Computed values

| compound | symmetry | system | theory | remark | apparent carrier density from the size of the mean Hall coefficient at 295 K [×10²² cm⁻³] | Hall mobility at 295 K per nm of mean free path [cm²/(V s)] |
|---|---|---|---|---|---|---|
| CuSe | Cmcm | r2SCAN structure, axes a < b < c | r2SCAN + SOC + Boltzmann transport with a constant mean free path | the same calculation in r2SCAN missed its lab check; so anisotropic that a polycrystal's value can lie far from the mean | 1.09 | 2.34 |